Computed values

With HSE, we obtain for a (10-10) slab of wurtzite AlP (d_slab = 13.5 Å) an ionization energy of 6.16 eV.

Calculations on a sheet of SnSSe (space group C2/m) (3 layers) with HSE06@PBE yield an ionization energy of 6.64 eV.

Calculations on a free-standing 2D crystal of ordered W0.5Mo0.5Te2 (space group C2/m) (2 monolayers) with DFT-LDA yield an ionization energy of 5.01 eV.

Calculations on the (010) surface of Ge5Si (space group Imm2) (12.1 Å film, hydrogen-capped) with GGA-PBE yield an ionization energy of 4.43 eV.

Calculations on a free-standing 2D crystal of ordered Sn0.5Ge0.5Se2 (space group C2/m) (2 monolayers) with PBE+D3(BJ) yield an ionization energy of 5.71 eV.

With DFT-LDA, we obtain for a (010) slab of ordered Ge0.5Si0.5O2 (space group P2_1/c) (d_slab = 4.3 Å) an ionization energy of 8.84 eV.

Calculations on the (11-20) surface of InGa2SbAs2 (space group P3m1) (8.6 Å film) with GGA-PBE yield an ionization energy of 4.78 eV.

Calculations on a free-standing 2D crystal of lead tin oxide PbSnO2 (space group P4mm) (2 monolayers) with rev-vdW-DF2 (remark: doubtful) yield an ionization energy of 5.61 eV.